We ran GGA-PBEsol on S substituting for As in Al2PAs (space group R3m) (under +1.2% of biaxial strain in the (0001) plane ({111} on the underlying cubic axes), 1 in 7) and found that its substitutional energy is -0.09 eV.

We ran PBE+D3(BJ) on a neutral W vacancy (site 3 of 3) in W3MoS8 (space group Pmm2) (24-atom cell) and found that its avg. 1NN radial relaxation around the defect (+ outward, − inward) is 0.000 Å and its max. displacement of host atoms is 0.079 Å.

We ran GGA-PBEsol on a Si-on-N substitution (next to 6 In) in YIn$_{3}$N$_{4}$ (space group #221) (1 in 16) and found that its density of electronic states g(E) within roughly 0.4 eV on either side of the Fermi level is 0.245 states/eV per atom.

We ran r²SCAN on a neutral O monovacancy (site 4 of 4) in HAl$_{5}$O$_{8}$ (space group #186) (28-atom cell) and found that its avg. 1NN radial relaxation around the defect (+ outward, − inward) is -0.058 Å and its max. displacement of host atoms is 0.183 Å.